Calculated properties

Crystal; Space group; Theory; Remark; Be2Ge2PSbAs2–Be2Si2PSbAs2 mixing energy (P1 endmembers as reference) [meV atom⁻¹]
Be4Si3GeP2Sb2As4; P1; SOGGA11; doubtful: it includes the strain energy of another functional's geometry; -2.034